We ran r²SCAN+rVV10 on Y/F co-substituted polar orthorhombic HfO$_{2}$, Y at 6.25% of the cation sublattice and F at 3.12% of the anion sublattice (zero stress, one Hf$_{30}$Y$_{2}$O$_{62}$F$_{2}$ special quasirandom structure (SQS)) and found that its effective coordination number of F is 3.0 and its mean bond length of F is 2.203 Å.
When Y,F-codoped t-ZrO$_{2}$ (P42/nmc) with 12.5% Y on the cation sublattice and 6.25% F on the anion sublattice (zero stress, one Zr$_{28}$Y$_{4}$O$_{60}$F$_{4}$ special quasirandom structure (SQS)) is calculated with r²SCAN+rVV10, the effective coordination number of F is 3.0 and the mean bond length of F is 2.248 Å.
When Al,F-codoped t-ZrO$_{2}$ (P42/nmc) with 6.25% Al on the cation sublattice and 3.12% F on the anion sublattice (zero stress, one Zr$_{30}$Al$_{2}$O$_{62}$F$_{2}$ special quasirandom structure (SQS)) is calculated with r²SCAN+rVV10, the effective coordination number of F is 1.8 and the mean bond length of F is 2.060 Å.
We ran r²SCAN+rVV10 on polar orthorhombic (Pca21) HfO2 with Gd on 6.25% of the cation sites and F on 3.12% of the anion sites (stress-free, one quasi-random Hf30Gd2O62F2 cell) and found that its effective coordination number of F is 2.9 and its mean bond length of F is 2.211 Å.
We ran r²SCAN+rVV10 on non-polar orthorhombic (Pbcn) HfO2 with Sc on 6.25% of the cation sites and F on 3.12% of the anion sites (stress-free, one quasi-random Hf30Sc2O62F2 cell) and found that its effective coordination number of F is 2.9 and its mean bond length of F is 2.211 Å.
When Sc,F-codoped t-HfO$_{2}$ (P42/nmc) with 3.12% Sc on the cation sublattice and 1.56% F on the anion sublattice (zero stress, one Hf$_{31}$ScO$_{63}$F special quasirandom structure (SQS)) is calculated with r²SCAN+rVV10, the effective coordination number of F is 2.7 and the mean bond length of F is 2.191 Å.
When tetragonal (P42/nmc) ZrO2 with Y on 3.12% of the cation sites and F on 1.56% of the anion sites (stress-free, one quasi-random Zr31YO63F cell) is calculated with r²SCAN+rVV10, the effective coordination number of F is 3.4 and the mean bond length of F is 2.273 Å.
We ran r²SCAN+rVV10 on monoclinic (P21/c) ZrO2 with Al on 3.12% of the cation sites and F on 1.56% of the anion sites (stress-free, one quasi-random Zr31AlO63F cell) and found that its effective coordination number of F is 3.0 and its mean bond length of F is 2.248 Å.
We ran r²SCAN+rVV10 on monoclinic (P21/c) HfO2 with N on 3.12% of the anion sites and F on 3.12% of the anion sites (Hf$_{32}$O$_{60}$N$_{2}$F$_{2}$ periodic cell, no epitaxial constraint, relaxed lattice) and found that its effective coordination number of F is 2.9 and its mean bond length of F is 2.206 Å.
When Sc/F co-substituted polar orthorhombic ZrO$_{2}$, Sc at 3.12% of the cation sublattice and F at 1.56% of the anion sublattice (zero stress, one Zr$_{31}$ScO$_{63}$F special quasirandom structure (SQS)) is calculated with r²SCAN+rVV10, the effective coordination number of F is 2.9 and the mean bond length of F is 2.217 Å.
When antipolar Pbca ZrO$_{2}$ co-doped with 3.12% Ga on the cation sublattice and 1.56% F on the anion sublattice (zero stress, one Zr$_{31}$GaO$_{63}$F special quasirandom structure (SQS)) is calculated with r²SCAN+rVV10, the effective coordination number of F is 2.7 and the mean bond length of F is 2.227 Å.
When ZrO$_{2}$ in the monoclinic P21/c phase, Ga substituting on 6.25% of cation sites and F on 3.12% of anion sites (zero stress, one Zr$_{30}$Ga$_{2}$O$_{62}$F$_{2}$ special quasirandom structure (SQS)) is calculated with r²SCAN+rVV10, the effective coordination number of F is 3.0 and the mean bond length of F is 2.233 Å.
When co-substituted orthorhombic HfO$_{2}$ (space group Pbcn, No. 60) with 3.12% Gd occupancy of the cation sites and 1.56% F occupancy of the anion sites (zero stress, one Hf$_{31}$GdO$_{63}$F special quasirandom structure (SQS)) is calculated with r²SCAN+rVV10, the effective coordination number of F is 2.8 and the mean bond length of F is 2.228 Å.
We ran r²SCAN+rVV10 on co-substituted orthorhombic HfO$_{2}$ (space group Pbcn, No. 60) with 6.25% La occupancy of the cation sites and 3.12% F occupancy of the anion sites (zero stress, one Hf$_{30}$La$_{2}$O$_{62}$F$_{2}$ special quasirandom structure (SQS)) and found that its effective coordination number of F is 2.6 and its mean bond length of F is 2.237 Å.
When antipolar orthorhombic (Pbca) HfO2 with La on 3.12% of the cation sites and F on 1.56% of the anion sites (stress-free, one quasi-random Hf31LaO63F cell) is calculated with r²SCAN+rVV10, the effective coordination number of F is 2.6 and the mean bond length of F is 2.204 Å.
When monoclinic (P21/c) ZrO2 with Gd on 6.25% of the cation sites and F on 3.12% of the anion sites (stress-free, one quasi-random Zr30Gd2O62F2 cell) is calculated with r²SCAN+rVV10, the effective coordination number of F is 2.9 and the mean bond length of F is 2.202 Å.